crystal	symmetry	functional	result
Ca2 Cu1 P3 Zn2	P6₃/mmc, #194	r²SCAN	mass per unit volume 4.07 g/cm^3; decomposition energy (negative if stable) -1 meV per atom; cohesive energy per atom 3.55 eV/atom
Ni3Be2Si4	P-3m1	r²SCAN	width of the transparency window above the lowest plasmon 0.00 eV; spectral bandwidth of optical hyperbolicity 0.00 eV; C* 35; lightness L* 72; a* 33; CIELAB b* 13
Ga1 Yb1	Pm3̄m, #221	phonons alone in PBEsol, at 300 K	300 K mean free path of conduction electrons 6.2 nm
Ni3 Pb2 S2	R3̄m, #166	GGA-PBEsol	square-wire resistivity ρ (w = 8 nm, T = 300 K) 145.7 μΩ·cm
Cd1 Hf2 N1	P6₃/mmc, #194	r²SCAN	E_form -1.0 eV/atom
SmNbO4	P21/c	r²SCAN	mass per unit volume 6.57 g/cm^3; decomposition energy (negative if stable) 48 meV per atom
Ga1 Pd1 Zr1	P6̄2m, #189	r²SCAN	computed E_g 0.0 eV
F4 O2 Rb2 W1	Cm, #8	r²SCAN	E_form -2.9 eV/atom